Computed values

[DFT-r2SCAN] Ti4Pd5Zn (P4/mmm): density of states within about 0.4 eV of the Fermi level = 0.978 states/eV per atom
[DFT (LDA)] Zr3InCN (P-3m1): density of states within about 0.4 eV of the Fermi level = 0.380 states/eV per atom
[MN15-L] α-bismuth, Pb_Bi defect, sublattice concentration 1/32 (remark: doubtful): density of states within about 0.4 eV of the Fermi level = 0.252 states/eV per atom
[HISS] Sc2HfRh9 intermetallic (P4/mmm, no. 123), Zr_Sc defect, sublattice concentration 1/8: density of states within about 0.4 eV of the Fermi level = 0.552 states/eV per atom
[SG4] Sc6IrAg5 intermetallic (Immm, no. 71), Mg_Ag defect (site 1 of 3), sublattice concentration 1/10: density of states within about 0.4 eV of the Fermi level = 0.829 states/eV per atom
[DFT-r2SCAN] AgCu2I4 (P-42m), neutral I vacancy, 28-atom cell: density of states within about 0.4 eV of the Fermi level = 0.698 states/eV per atom
[DFT-PBEsol] La10ZnAgPb6 intermetallic (P-31m, no. 162): density of states within about 0.4 eV of the Fermi level = 1.093 states/eV per atom, shear modulus (Hill average) = 22.50 GPa, Young's modulus (Hill average) = 58.84 GPa, highest zone-centre vibration of the computed cell = 119.0 cm⁻¹, Poisson's ratio (Hill average) = 0.308, longitudinal speed of sound in a polycrystal = 3.104 km/s
[DFT-PBEsol] TiPd intermetallic (P4/mmm, no. 123), In_Pd defect, sublattice concentration 1/16: density of states within about 0.4 eV of the Fermi level = 1.123 states/eV per atom
[DFT-HSE06] AgZnIn intermetallic (P3m1, no. 156), Cd_In defect, sublattice concentration 1/9 (remark: doubtful): density of states within about 0.4 eV of the Fermi level = 0.259 states/eV per atom
[DFT-HSE06] tungsten triselenide (P2_1/m, no. 11): density of states within about 0.4 eV of the Fermi level = 0.279 states/eV per atom
[DFT (LDA)] Ba2MgGa7 intermetallic (P-4m2, no. 115), Sn_Mg defect, sublattice concentration 1/4: density of states within about 0.4 eV of the Fermi level = 0.297 states/eV per atom
[r²SCAN+SOC] La2Pt4Zn3Al intermetallic (P-4m2, no. 115), neutral La_Pt defect (site 2 of 3), supercell size: 30 atoms: density of states within about 0.4 eV of the Fermi level = 0.588 states/eV per atom
[r²SCAN+SOC] Mg3Y3IrAgCu (P3), neutral Mg-on-Y antisite, 27-atom cell: density of states within about 0.4 eV of the Fermi level = 0.651 states/eV per atom
[DFT-r2SCAN] Pt3Ag5 intermetallic (P4/mmm, no. 123), neutral V_Ag defect (site 1 of 3), supercell size: 32 atoms (remark: doubtful): density of states within about 0.4 eV of the Fermi level = 0.707 states/eV per atom
[DFT-PBEsol] Pt3In2 intermetallic (P6_3/mmc, no. 194), Ni_Pt defect, sublattice concentration 1/24: density of states within about 0.4 eV of the Fermi level = 0.234 states/eV per atom
[DFT-PBEsol] BaW4O12 (barium tungsten oxide) (Im-3m, no. 229), neutral O_i defect, supercell size: 34 atoms: density of states within about 0.4 eV of the Fermi level = 0.361 states/eV per atom